Simulation summary

We ran DFT (LDA) on Sn2SSe in Amm2, #38 (lattice fixed to that of Pb2SSe) (remark: doubtful: the gap is so narrow that the bands may be inverted) and found that its me* is 0.19 m₀. We ran DFT (PBEsol) on TaNbN in P3m1, #156 ([0001] axis strained uniaxially by +0.5%) and found that its length of lattice vector a is 3.092 angstrom, its lattice constant c is 4.834 angstrom, its mass per unit volume is 11.95 g/cm3, its mean nearest-neighbor separation is 2.154 angstrom, its minimum first-shell distance around N is 2.150 angstrom and its d_max from N to its first coordination shell is 2.161 angstrom. We ran DFT (PBEsol) on ZrHfO4 in P4/mmm and found that its E_form is -3.48 eV atom⁻¹. We ran optB86b-vdW on Ni4SeTe3 in P-3m1, #164 (25% unlike-species pairs, P-3m1 ordering) (remark: doubtful: the average over energy may be far from the value at the Fermi level itself, and can even change the other way) and found that its density of states within about 0.4 eV of the Fermi energy is 0.687 states/eV per atom. When MoZrCrN3 in P3m1, #156 is calculated with DFT (r2SCAN) (remark: not the ground state), the computed E_gap is 0.00 eV. When CeB3C3 in R3m is calculated with DFT (r2SCAN) (remark: doubtful), the density of states within about 0.2 eV of the Fermi energy is 0.216 states/eV per atom and the DOS spin polarization near EF is 43.89 %. When RhCoAl2 in P4/mmm, #123 is calculated with DFT (PBE), the length of lattice vector a is 2.940 angstrom, the lattice constant c is 5.829 angstrom, the mass per unit volume is 7.113 g/cm3 and the mean nearest-neighbor separation is 2.517 angstrom. We ran PBE0@PBE on InAl2P3 in P3m1, #156 (lattice fixed to that of InAl2As3) and found that its computed E_gap is 2.82 eV. We ran PBE+D3(BJ) on TaWS4 in P-6m2, #187 and found that its density of states within about 0.2 eV of the Fermi energy is 0.387 states/eV per atom. We ran DFT (PBEsol) on Sr2Pd4As2SbP in P4mm (+1.6% biaxial strain in the (100) plane) and found that its volume per atom is 20.6 Å^3/atom. When SnGe2SiO8 in Immm, #71 is calculated with rigid-ion Morse (force field), the bulk modulus B is 259 GPa. We ran HSE03 on HfZrSe4 in Pc, #7 (lattice fixed to that of HfVSe4) and found that its computed E_gap is 0.75 eV. We ran non-SCC DFTB (tight binding) on silicon(IV) oxide in C2, #5 (+1% equibiaxial strain in (001)) and found that its strain energy Es is 1.261 meV/atom and its average in-plane normal stress (+ tensile, − compressive) is 1.237 GPa. We ran DFT (PBEsol) on lithium tetrabromopalladate in P4/mmm, #123 and found that its me* is 0.55 m₀. When SrVN2 in P4/nmm (at 20 GPa) is calculated with revTPSS, the density of states within about 0.2 eV of the Fermi energy is 0.633 states/eV per atom. We ran DFT (PBE) on CdZn3S2Se2 in P3m1, #156 ([1-100] axis strained uniaxially by -2.4%) and found that its volume per atom is 23.0 Å^3/atom. We ran DFT (PBEsol) on Ga5AlN5P in P3m1 (at 4 GPa) and found that its computed E_gap is 0.00 eV. We ran PET-OMat-S (machine-learned potential) on Hf2ZrNbO8 in Pmm2, #25 (-1% equibiaxial strain in (001)) and found that its volume per atom is 11.1 Å^3/atom. When SiGeO4 in P21/c (+0.75% biaxial strain in the (001) plane) is calculated with rigid-ion Morse (force field), the volume per atom is 9.0 Å^3/atom. When Cd2SeTe in R-3m, #166 is calculated with DFT (PBE), the density of states within about 0.2 eV of the Fermi energy is 0.324 states/eV per atom and the mean Fermi velocity ⟨vF⟩ is 4.291 10⁵ m/s. When Pt3NiGeSi3 in Pm, #6 is calculated with DFT (PBEsol), the volume per atom is 14.5 Å^3/atom. We ran PBE+D3(BJ) on GaAlAs2 in Pmn21, #31 and found that its volume per atom is 23.3 Å^3/atom. When GaAl2As3 in P3m1, #156 (+1% equibiaxial strain in (0001)) is calculated with DFT (PBEsol), the lowest optical-branch frequency at the BZ center (negative for an imaginary mode) is 58.76 cm-1. When SrSi6N8 in Imm2, #44 ([001] axis strained uniaxially by -3%) is calculated with DFT (r2SCAN), the strain energy Es is 12.36 meV/atom and the uniaxial stress σ (positive in tension) is -10.87 GPa. When Sb2S3 in R-3m is calculated with DFT (LDA) (remark: without LO-TO splitting), the top zone-centre optical mode is 289 cm-1. We ran PBEsol+D3 on In3GaH12 in R-3m and found that its direction-averaged hole mass mh (harmonic mean) is 0.357 m₀. We ran SevenNet-l3i5+D3(BJ) (machine-learned potential) on Zn4HfSiO8 in I-4, #82 and found that its bulk modulus B is 115 GPa. We ran DFT (PBE) on CaCu5-type LaCo5 (-1% equibiaxial strain in (0001)) and found that its magnetic moment per atom is 1.14 μ_B/atom. When unstrained LaCo5 (P6/mmm) is measured, the saturation moment per atom is 1.21 μB. When WReO6 in P4/mmm is calculated with DFT (PBEsol), the mass per unit volume is 7.123 g/cm3, the mean nearest-neighbor separation is 1.884 angstrom, the length of lattice vector a is 5.357 angstrom, the lattice constant c is 3.786 angstrom and the ⟨dNN⟩ (Re site, 6-fold coordination) is 1.883 angstrom. We ran DFT (PBEsol) on EuSrAsI in R3m, #160 ([1-100]–[0001] shear strain: +2.25%) and found that its mean nearest-neighbor separation is 3.066 angstrom, its minimum first-shell distance around Eu is 2.955 angstrom and its d_max from Eu to its first coordination shell is 2.970 angstrom. When Ag3Cu2NiSn2 in Pm (-2.25% biaxial strain in the (001) plane, other dimensions held) is calculated with DFT (PBE), the density of states within about 0.2 eV of the Fermi energy is 0.373 states/eV per atom, the strain energy Es is 12.56 meV/atom and the average in-plane normal stress (+ tensile, − compressive) is -5.530 GPa. When TiSiO4 in P63mc (+1% biaxial strain in the (0001) plane, other dimensions held) is calculated with hybrid DFT (HSE06), the computed E_gap is 5.66 eV.